{"formula": "AlBaSiH", "sg": "P3m1", "case": "Ge at the Al position (Ge_Al), (0001) biaxial strain ε_∥ = +0.5% (ordered-cell indexing), 1 of 9 sublattice sites", "xc": "GGA-PBE", "remark": "doubtful", "average distance from the dopant atom to the nearest neighboring atom [Å]": 1.701}
{"formula": "LaBa₂SbO₆", "sg": "R3̄", "case": "F at the O position (F_O), 1 out of 24", "xc": "GGA-PBE", "remark": "doubtful: a label or description may not fit the structure that was computed", "average distance from the dopant atom to the nearest neighboring atom [Å]": 2.359}
{"formula": "CSi₇", "sg": "R3m", "case": "H at the C position (H_C), 1 out of 4", "xc": "GGA-PBEsol", "average distance from the dopant atom to the nearest neighboring atom [Å]": 1.528, "per-atom volume change ΔV/V_0 [%]": 4.362}
{"formula": "BaSeS", "sg": "Cc", "case": "As at the S position (As_S), 1 out of 8", "xc": "GGA-PBE", "average distance from the dopant atom to the nearest neighboring atom [Å]": 2.385, "per-atom volume change ΔV/V_0 [%]": 1.854}
{"formula": "TlCsClI", "sg": "P4mm", "case": "Se at the Cl position (Se_Cl), doped with 25% selenium", "xc": "GGA-PBE", "remark": "doubtful", "average distance from the dopant atom to the nearest neighboring atom [Å]": 2.684}
{"formula": "C5Si7", "sg": "P3m1", "case": "H substituting for C (site 5 of 5), 5% H", "xc": "GGA-PBEsol", "average distance from the dopant atom to the nearest neighboring atom [Å]": 1.124}
{"formula": "BaGa2H2", "sg": "P-3m1", "case": "Si substituting for Ga, 1 in 12", "xc": "r²SCAN", "remark": "doubtful", "average distance from the dopant atom to the nearest neighboring atom [Å]": 1.557}
{"formula": "H₄PF", "sg": "P6₃mc", "case": "Se at the F position (Se_F), 1 out of 6", "xc": "GGA-PBEsol", "average distance from the dopant atom to the nearest neighboring atom [Å]": 1.518, "per-atom volume change ΔV/V_0 [%]": 7.721}